First-principles data

crystal	case	functional	remark	result
(111) surface of germanium with every outermost atom terminated by a single hydrogen atom	etch step (*Ge)GeCl3 + H2O(g) → *GeH + GeCl3(OH)(g) (H2O breaking the last Ge-Ge back bond), 1.25 nm² slab model	RPBE//r²SCAN+rVV10	not checked against measurements	reactant adsorption energy (negative if bound) 0.03 eV; ΔE (separated reactants → separated products) 0.25 eV; reaction energy before product desorption (relative to isolated reactants) 0.43 eV; energy required to desorb the volatile reaction product -0.18 eV
hydroxylated bixbyite Y2O3(111) bearing 3.1 bridging OH groups per nm²	reaction OH* + N2H4 → NHNH2* + H2O (surface group's replacement), lateral cell size 1.94 nm²	RPBE//r²SCAN+rVV10	not checked against measurements	reactant adsorption energy (negative if bound) -0.54 eV; ΔE_rxn (separated reactants → separated products) 0.61 eV; reaction energy at the best site found, after byproduct desorption and relative to the separated reactants 0.45 eV; reaction energy ΔEr before product desorption, referenced to the separated reactants 0.31 eV; energy change on desorption of the product molecule (adsorbed → gas) 0.30 eV
H-terminated GaN(0001) apart from the reaction site	reaction N2H4(g) + C2H5* → N2H3* + C2H6(g) (exchange with a surface group; the molecule's H atom bonds to the surface group's C atom, and the rest of the molecule stays on the surface) at a surface Ga atom, three-quarters of the surface atoms H-terminated, an adjacent Ga among them, A = 1.05 nm² per cell	ωB97M-V//r²SCAN+rVV10	not checked against measurements	adsorption energy before reaction (negative if bound) -1.94 eV; ΔE_rxn from the separated reactants to the separated products -0.43 eV; energy of the adsorbed products relative to the separated reactants, before desorption -0.66 eV; energy needed to release the adsorbed product into the gas phase 0.22 eV
α-cristobalite SiO2(101) with a single-silanol density of 4.9 nm⁻²	reaction O-BEt2* + NH3 → O-BEt(NH2)* + C2H6 (co-reactant's ligand exchange; following O-H* + BEt3 → O-BEt2* + C2H6; the grafted B is bonded to one O of the surface), lateral cell size 1.63 nm²	rev-vdW-DF2//r²SCAN+rVV10	not checked against measurements	reactant adsorption energy (negative if bound) -0.87 eV; ΔE_rxn (separated reactants → separated products) -1.17 eV; reaction energy at the best site found, after byproduct desorption and relative to the separated reactants -1.29 eV; reaction energy ΔEr before product desorption, referenced to the separated reactants -1.14 eV; energy change on desorption of the product molecule (adsorbed → gas) -0.04 eV
hydroxylated monoclinic HfO2(-111), with 2.3 terminal OH and 2.3 bridging OH per nm²	reaction O-GaEt2* + H2O → O-GaEt(OH)* + C2H6 (co-reactant's ligand exchange; following O-H* + GaEt3 → O-GaEt2* + C2H6; the grafted Ga is bonded to one O and one OH of the surface), 1.31 nm² cell	rev-vdW-DF2//r²SCAN+rVV10	not checked against measurements	adsorption energy before reaction (negative if bound) -1.25 eV; ΔE_rxn from the separated reactants to the separated products -1.55 eV; energy of the adsorbed products relative to the separated reactants, before desorption -1.82 eV; energy needed to release the adsorbed product into the gas phase 0.27 eV
β-Si3N4(0001) slab capped with 6.0 NH2/nm² and 6.0 NH/nm²	etch step (*N)2SiF2 + CHF3(g) → (*N)SiF3 + *N(CHF2) (CHF3 breaking the Si-N back bond; once the site has reacted with 1 HF; the site also has a dative bond to *NH2), 1.50 nm² slab model	RPBE//r²SCAN+rVV10	not checked against measurements	reactant adsorption energy (negative if bound) -0.04 eV; E(product) − E(separated reactants) 1.65 eV
H-terminated Si(001)-(2×1) except at the reaction site	reaction H2Se(g) → SeH* + H* (dissociative adsorption) at neighbouring atoms of two dimers in one row (bare Si and bare Si), lateral cell area of 2.36 nm²	ωB97M-V//r²SCAN+rVV10	not checked against measurements	adsorption energy before reaction (negative if bound) -0.90 eV; energy of the product relative to the separated reactants -3.32 eV
fluorinated (111)-oriented slab of bixbyite In2O3 with 3.4 × 10¹⁴ fluorine atoms per cm²	ligand transfer F* + Si(CH3)4 → CH3* + SiF(CH3)3, which hands CH3 to a top In atom (originally bonded to 3 O and 3 F), A = 1.78 nm² per surface cell	ωB97M-V//r²SCAN+rVV10	not checked against measurements; the reagent may bind far more strongly at the surface's O	adsorption energy before reaction (negative if bound) -0.40 eV
fluorinated β-Ga2O3(010), with 11.6 F per nm²	ligand transfer F* + TiCl4 → Cl* + TiFCl3, which hands Cl to a top Ga atom (originally bonded to 3 F and 2 O; already with 2 Cl in place of as many F), 1.37 nm² cell	rev-vdW-DF2//r²SCAN+rVV10	not checked against measurements; the surface is metastable, as it has a lower form	adsorption energy before reaction (negative if bound) -1.05 eV
Si0.5Ge0.5(100)-(2×1), with one H on each dimer atom	etch step (*Ge)2(*SiH)Ge• + CH2F2(g) → (*Ge)2(*SiH)GeF + CH2F(g) (the dangling bond taking F from CH2F2), 1.22 nm² cell	HSE06-D3(BJ)//r²SCAN+rVV10 with a ωB97M-V cluster correction	not checked against measurements; one random arrangement of the alloy	reactant adsorption energy (negative if bound) -0.19 eV; ΔE (separated reactants → separated products) 0.42 eV; reaction energy before product desorption (relative to isolated reactants) 0.19 eV; energy required to desorb the volatile reaction product 0.23 eV
clean (10-10)-oriented AlN surface	reaction GeH4(g) → GeH3* + H* (dissociative adsorption; GeH3 goes to the N atom and H to the Al atom) at two bonded surface atoms (bare Al and bare N), lateral cell area of 1.23 nm²	ωB97M-V//r²SCAN+rVV10	not checked against measurements	adsorption energy before reaction (negative if bound) -0.57 eV; energy of the product relative to the separated reactants -2.07 eV; energy change from the separated reactants to the product, at the best site located -2.29 eV
fluorinated α-Al2O3(0001), with 15.3 F per nm²	ligand transfer F* + SiBr4 → Br* + SiFBr3, which hands Br to a top Al atom (originally bonded to 3 O and 3 F), 1.37 nm² cell	HSE06-D3(BJ)//r²SCAN+rVV10	not checked against measurements	adsorption energy before reaction (negative if bound) -0.55 eV; net reaction energy including product desorption, relative to the separated reactants, for the lowest-energy surface form found 0.76 eV